Calculated properties

With PBE0, we obtain for BrCu2I [P-4m2] (remark: doubtful: it includes the strain energy of another functional's geometry) an energy of mixing from CuI and CuBr in the F-43m structure of 9.260 meV/atom.